Sc8RuCu2 (space group C2/m) by PBEsol -> density of states within about 0.4 eV of the Fermi level 0.844 states/eV per atom, shear modulus (Hill average) 34.73 GPa, Young's modulus (Hill average) 91.12 GPa, Poisson's ratio (Hill average) 0.312, longitudinal speed of sound in a polycrystal 5.292 km/s, transverse speed of sound in a polycrystal 2.767 km/s
tetragonal ScPtPd2 (space group P4/mmm) by r2SCAN+SOC -> density of states within about 0.4 eV of the Fermi level 0.669 states/eV per atom
hexagonal NbSe2 (space group P-6m2), substitutional Ge on the Se site (site 4 of 4), 1 out of 24 by rVV10 -> density of states within about 0.4 eV of the Fermi level 0.773 states/eV per atom
PdAl2 (space group Fm-3m) by MS1 (remark: doubtful) -> density of states within about 0.4 eV of the Fermi level 0.334 states/eV per atom
Fe2P-type MnFeP, neutral P on the Fe site, 27-atom simulation cell by PBEsol -> density of states within about 0.4 eV of the Fermi level 0.732 states/eV per atom, spin polarisation near the Fermi level -10.80 %, net spin moment of the cell 28.31 μB, largest spin moment on one atom 2.654 μB
tetragonal Ca2Ir4ZnGa3 (space group P-4m2) by HSE06 -> density of states within about 0.4 eV of the Fermi level 0.290 states/eV per atom
hexagonal CaPtGa (space group P-6m2), neutral Pt on the Ga site, 36-atom simulation cell by r2SCAN-L -> density of states within about 0.4 eV of the Fermi level 0.525 states/eV per atom
orthorhombic ZrPdSb (space group Pnma), neutral Zr on the Pd site, 24-atom simulation cell by OFR2 -> density of states within about 0.4 eV of the Fermi level 0.577 states/eV per atom
triclinic Sn2Si5 (space group P1), substitutional P on the Si site (site 7 of 10), 1 out of 20 by r²SCAN -> density of states within about 0.4 eV of the Fermi level 0.184 states/eV per atom
hexagonal LaPd4B (space group P6/mmm) by r2SCAN+SOC -> density of states within about 0.4 eV of the Fermi level 0.366 states/eV per atom
trigonal Y3NiIn5 (space group P31m), neutral vacant Y site, 27-atom simulation cell by HSE06 -> density of states within about 0.4 eV of the Fermi level 0.356 states/eV per atom
L12 ScAl3 (space group Pm-3m) by r²SCAN -> density of states within about 0.4 eV of the Fermi level 0.298 states/eV per atom